crystal	case	theory	remark	result
a-SiO$_2$ with a surface OH coverage of 4.1 per nm²	H2O adsorbed on a full inhibitor layer of acetic acid (bound by AcOH + OH* → C2H3O2* + H2O; 3.4 per nm²), 1.45 nm² cell	r2SCAN+rVV10	one patch of a glass that a learned potential made; the slab has a lower form	change in the cell's dipole moment on adsorption (positive if its positive end points outward) -0.17 e Å; zero-point correction to the adsorption energy 0.11 eV; harmonic entropy of adsorption (250 °C, 1 bar) -145 J/(mol K)
reaction Ru(EtCp)* → Ru(cyclo[C(CH2CH2)CHCHCHCH])* + H* on Ru(10-11)	-	r2SCAN+rVV10//rev-vdW-DF2	the same calculation in rev-vdW-DF2 missed its lab check	activation barrier from the adsorbed reactant 0.61 eV
NaCl-type Al$_{0.67}$Sc$_{0.33}$N with calcium substituting for 4.17% of the cations and oxygen for 4.17% of the anions	stress-free, one quasi-random Al30Sc16Ca2N46O2 cell	LDA	not checked against measurements	lattice constant a 4.211 Å
single interstitial Ta atom in a-Ti$_{42}$Si$_8$N$_{50}$	relaxed from the largest voids, mean over sites	RPBE on r2SCAN geometries	the same calculation in r2SCAN missed its lab check; a learned potential made the glass; single hops understate the barrier to diffusion	barrier of the easiest single hop 1.74 eV; solution energy at the easiest hop's saddle (against bulk Ta) 1.75 eV